Calculated properties

* BI on the (321) surface of molybdenum: rev-vdW-DF2 (remark: some starts fell apart, so it may be short-lived) shortest bond from adsorbate B to surface Mo 2.11 Å, shortest bond from adsorbate I to surface Mo 2.87 Å, B-I bond length within the adsorbate 2.40 Å